A neutral native aluminum interstitial (Al_i) in InGa2Al3N6 [P3m1] (48 atoms/cell) was studied in PBE, where its max. displacement of host atoms equals 0.328 Å.

A neutral oxygen interstitial (O_i) in galena (PbS) (32 atoms/cell) was studied in PBE, where its max. displacement of host atoms equals 0.538 Å.

A neutral native hafnium interstitial (Hf_i) in β-HfNCl (+1.6% biaxial epitaxial strain on (0001) (ordered-phase indexing), 24-atom simulation cell) was studied in PBE+D3(BJ), where its max. displacement of host atoms equals 0.167 Å.

A neutral native nitrogen interstitial (N_i) in cubic GaN (32 atoms/cell) was studied in LDA, where its max. displacement of host atoms equals 0.646 Å.

Within PBEsol, a neutral oxygen interstitial (O_i) in FeNiB2 [I-4m2] (32 atoms/cell) is found to have a max. displacement of host atoms of 0.314 Å.

Within PBEsol, a neutral lithium interstitial (Li_i) in GeSiO4 [P21] (24 atoms/cell) is found to have a max. displacement of host atoms of 0.316 Å.

Within PBEsol, a neutral native sulfur interstitial (S_i) in MnS [R-3m] (28 atoms/cell) is found to have a max. displacement of host atoms of 1.058 Å.

A neutral H interstitial in Mg2MnB6 [C2/m] (27-atom cell) was studied in PBEsol, where its max. displacement of host atoms equals 0.117 Å.

A neutral copper interstitial (Cu_i) in SnGe3Si12 [P1] (32 atoms/cell) was studied in PBEsol, where its max. displacement of host atoms equals 0.059 Å.

A neutral H interstitial in W2S3Se [P3m1] (24-atom cell) was studied in rev-vdW-DF2, where its max. displacement of host atoms equals 0.085 Å.

A neutral oxygen interstitial (O_i) in InF3 [R-3c] (32 atoms/cell) was studied in PBE, where its max. displacement of host atoms equals 1.351 Å.

A neutral H interstitial in rutile HfO2 [P42/mnm] (24-atom cell) was studied in PBEsol, where its max. displacement of host atoms equals 0.352 Å.

A neutral native nickel interstitial (Ni_i) in beta-NiS (30 atoms/cell) was studied in PBEsol, where its max. displacement of host atoms equals 0.394 Å.

A neutral hydrogen interstitial (H_i) in Hf3TiO8 [I-42m] (24 atoms/cell) was studied in PBEsol, where its max. displacement of host atoms equals 0.375 Å.

Within PBEsol, a neutral native phosphorus interstitial (P_i) in In3GaP2As2 [Pm] (32 atoms/cell) is found to have a max. displacement of host atoms of 1.143 Å.

Within PBEsol, a neutral native indium interstitial (In_i) in InGaTe2 [R-3m] (28 atoms/cell) is found to have a max. displacement of host atoms of 2.833 Å.

A neutral hydrogen interstitial (H_i) in tetragonal ZrOS [P4/nmm] (48 atoms/cell) was studied in PBE, where its max. displacement of host atoms equals 0.101 Å.

A neutral native arsenic interstitial (As_i) in Al2PAs [P3m1] (36 atoms/cell) was studied in PBEsol, where its max. displacement of host atoms equals 1.174 Å.

A neutral oxygen interstitial (O_i) in face-centered cubic Cu (27 atoms/cell) was studied in PBE, where its max. displacement of host atoms equals 0.164 Å.

Within PBE, a neutral H interstitial in HfZr4C2N3 [Cm] (30-atom cell) is found to have a max. displacement of host atoms of 0.101 Å.

A neutral native aluminum interstitial (Al_i) in α-YAl3 (24 atoms/cell) was studied in r2SCAN, where its max. displacement of host atoms equals 0.874 Å.

Within r2SCAN, a neutral hydrogen interstitial (H_i) in Pb3Ti2SnO9 [P4mm] (30 atoms/cell) is found to have a max. displacement of host atoms of 0.122 Å.

Within PBEsol, a neutral oxygen monovacancy (VO) (site 1 of 3) in NaLiTaNbO6 [C2] (30 atoms/cell) is found to have a max. displacement of host atoms of 0.219 Å.

A neutral Si vacancy (site 1 of 6) in Si2CGe [P3m1] (36-atom cell) was studied in PBE, where its max. displacement of host atoms equals 0.490 Å.